Computed values

A neutral Au vacancy in AuCu3 [I4/mmm] (32-atom cell, Cu-rich) was studied in r2SCAN+SOC, where its defect formation energy equals 1.4 eV.

A neutral Hf vacancy in HfTaFe4 [F-43m] (24-atom cell, from the pure elements) was studied in DFT-PBEsol, where its defect formation energy equals 3.5 eV.

Within DFT-r2SCAN, an Al_Ga (q = 0) center (site 1 of 3) in Ga₃Al₄P₂As₅ [R3m] (relative to the pure elements, supercell of 56 atoms) is found to have a defect formation energy of -0.4 eV.

Within PET-OMat-S (machine-learned potential), a neutral Si-on-Ge antisite (site 8 of 9) in Ge9Si5 [Cm] (42-atom cell, Si-rich) is found to have a defect formation energy of 0.0 eV.

A neutral Se interstitial in V4AlSe8 [F-43m] (26-atom cell, from the pure elements) was studied in DFT-r2SCAN, where its defect formation energy equals 2.2 eV.

An Y_Bi (q = 0) center in YGeBi [Cmcm] (relative to the pure elements, supercell of 30 atoms) was studied in r2SCAN+D3(BJ) (remark: doubtful), where its defect formation energy equals -0.1 eV.

A V_Ti (q = 0) center (site 2 of 3) in Ti₄Pt₃ [R3̄] (28-atom cell, Ti-rich growth conditions) was studied in DFT-r2SCAN, where its defect formation energy equals 1.5 eV.

A V_Y (q = 0) center (8-fold site) in Y₄Rh₃Au [P4/mmm] (relative to the pure elements, supercell of 32 atoms) was studied in PET-MAD-S 1.6 (machine-learned potential), where its defect formation energy equals 3.6 eV.